{"formula": "InAl4P3As2", "sg": "Imm2", "xc": "LDA", "K0 [GPa]": 79}
{"formula": "Na2AuCuTe2", "sg": "P-6m2", "xc": "PBEsol", "heat of formation [eV atom⁻¹]": -0.45}
{"formula": "Zn3Cd2HgTe6", "sg": "P3m1", "xc": "HSE06", "average volume per atom [Å3/atom]": 32.1}
{"formula": "Li2BeSiTe4", "sg": "I-4", "case": "at 2 GPa", "xc": "PET-OMat-S (machine-learned potential)", "average volume per atom [Å3/atom]": 26.3}
{"formula": "Pd5Ag", "sg": "P4/mmm", "xc": "HSE06", "remark": "doubtful: it includes the strain energy of another functional's geometry", "heat of formation [eV atom⁻¹]": -0.04}
{"formula": "Mg3Ti2Ru", "sg": "P4/mmm", "xc": "r2SCAN", "out-of-plane (c-axis) ρλ product [10⁻¹⁶ Ω m²]": 31.96}
{"formula": "PdSnBi2", "sg": "Cmmm", "xc": "r2SCAN", "calculated band gap [eV]": 0.00}
{"formula": "AlB4P3As2", "sg": "R3m", "case": "at 1.5 GPa", "xc": "SG4", "lowest zone-center optical phonon frequency (negative if imaginary) [cm^-1]": 77.48}
{"formula": "Hf3TiO8", "sg": "C2/m", "xc": "RS-DDH", "calculated band gap [eV]": 4.50}
{"formula": "tantalum monosulfide", "sg": "Cm", "xc": "HSE12s", "DOS within ~0.2 eV of EF [states/eV per atom]": 0.127}
{"formula": "B2NAs", "sg": "P-4m2", "case": "+0.8% uniaxial strain along [001]", "xc": "r2SCAN+rVV10", "remark": "doubtful: the gap is so narrow that the bands may be crossed or inverted", "calculated direct gap Eg,dir [eV]": 0.117}
{"formula": "Cs2KRbAu4Se4", "sg": "Imm2", "case": "-1% uniaxial strain along [100]", "xc": "HISS", "calculated direct gap Eg,dir [eV]": 3.158}